DFT results

| Crystal | Space group | Case | Functional | one-dimensional root mean square displacement of rubidium atoms at 298 K (PBEsol) [angstrom] |
|---|---|---|---|---|
| RbAu₃Se₂ | P-3m1, trigonal | element: Rb | PBEsol, harmonic | 0.224 |
| RbCdSb | P-6m2 | element: Rb | PBEsol, harmonic | 0.172 |